The reaction SiC4H11* → C4H9* + SiH* + H* at a full inhibitor layer of butylsilane (bound by SiH3(nBu) → SiC4H11* + ½ H2; 6.1 per nm²) on bare Cu(111) (1.48 nm² cell) was studied in r2SCAN+rVV10 (remark: a surface atom is also pulled from its site), where its partial charge of the reacting Cu atom at the transition state from Bader analysis equals 0.26 e, its partial charge of the reacting Si atom at the transition state from Bader analysis equals 1.42 e and its partial charge of the reacting C atom at the transition state from Bader analysis equals -0.23 e.